Calculated properties

Calculations on a surface Ga atom (bonded to H and 3 O; 1.9 Å below the adsorbate-free surface's top heavy atom) beside reacted trisilylamine (split into H8NSi3 (on O and Zn) and H (on Ga)) on pristine surface of amorphous InGaZnO₄ (surface coverage 0.86 nm⁻²) with r2SCAN ΔSCF on r2SCAN+rVV10 geometries (remark: its lab check passed, but had no case like this; one small patch, and a learned potential made the glass; other products may be lower) yield a Ga 2p3/2 binding energy shift relative to the substrate peak of -0.02 eV, an initial-state component of the Ga 2p3/2 binding energy shift with respect to the substrate line of -0.08 eV and a final-state contribution to the Ga 2p3/2 core-level shift relative to the substrate peak of 0.06 eV.
Calculations on a surface Ga atom (bonded to 3 N, and to O of the adsorbate; level with the adsorbate-free surface's top heavy atom; Ga-N 1.90 to 1.93 Å, Ga-adsorbate O 1.87 Å) beside reacted acetylacetone (enol) (split into C5H7O2 (on Ga) and H (on N)) on clean GaN(101̄0) slab (surface coverage 1.01 nm⁻²) with HSE06 ΔSCF on r2SCAN+rVV10 geometries (remark: its lab check passed, but had no case like this; other products may be lower) yield a Ga 2p3/2 binding energy shift relative to the substrate peak of 0.73 eV.